Crystal  Space group  Functional  Result
C1 N3 V2 W2  Cmmm  LDA  electronic DOS in a window of about ±0.2 eV centered on the Fermi energy 0.690 states/eV per atom
Hf6N2O  P-31m  HSE  electronic DOS in a window of about ±0.2 eV centered on the Fermi energy 0.368 states/eV per atom
Ge2 Mo3 V3  R32  TM  electronic DOS in a window of about ±0.2 eV centered on the Fermi energy 0.423 states/eV per atom
Ag1 Cu2  I4/mcm  GGA-PBEsol  electronic DOS in a window of about ±0.2 eV centered on the Fermi energy 0.300 states/eV per atom; direction-averaged ωp 7.622 eV; free-carrier plasma energy in the ab plane 8.022 eV; c-axis unscreened plasma energy 6.750 eV; ρ0λ averaged over transport directions 8.931 10⁻¹⁶ Ω m²; (ρλ)_ab 8.165 10⁻¹⁶ Ω m²